Simulation summary

At the r²SCAN level, the (0001) face of CoZn₃ [P6₃/mmc] shows a surface energy of 1.09 J/m2.

At the diffusion Monte Carlo on cohesion (with LDA's fixed nodes) level, BaSbO₂I [Cmcm] shows a cohesive energy by diffusion Monte Carlo of 4.33 eV per atom.

According to r²SCAN, the (10-11) face of Na₃BrCl₂ [P-3m1] has a surface energy of 0.28 J/m2.

According to r²SCAN, HfMn₂ [P6₃/mmc] has a shear modulus of 91 GPa and a Young's modulus of 207 GPa.